Calculated properties

half-Heusler SnPdHf
functional: DFT-r2SCAN
net magnetic moment μ: 0.00 Bohr magnetons per atom

intermetallic Ag<sub>10</sub>Hg<sub>3</sub>In<sub>3</sub> (space group P-3m1, trigonal)
functional: DFT-r2SCAN
net magnetic moment μ: 0.00 Bohr magnetons per atom

zinc selenide (ZnSe<sub>2</sub>) (space group P4<sub>2</sub>/m, tetragonal)
functional: r2SCAN+rVV10
net magnetic moment μ: 0.00 Bohr magnetons per atom

iron boride (FeB<sub>3</sub>) (space group Pmm2, orthorhombic)
functional: DFT-r2SCAN
net magnetic moment μ: 0.03 Bohr magnetons per atom